Calculated properties

compound, system, method, remark, quadrupole coupling C_Q of ¹⁷O [MHz]
amorphous In2O3, "O atom (bonded to 3 In at 2.11 to 2.13 Å), defect-free, quenched sample 6", LAK on r2SCAN geometries, such values missed their lab check; a learned potential made the glass, 4.20